DFT results

## the reaction Ta(CH3)3(NH3)Cl2* → Ta(CH3)3Cl2* + NH3* on N-terminated ε-TaN(10-11)
rev-vdW-DF2 results
remark: the barrier may be far too high, as the path may not begin at the reactant's lowest pose
length of the breaking Ta-N bond in the transition state: 3.20 Å
magnitude of the TS imaginary frequency with the slab atoms held fixed: 162 cm⁻¹
net atomic Bader charges summed over the adsorbate in the transition state: -0.81 e
E_ZPE(TS) − E_ZPE(IS): -0.11 eV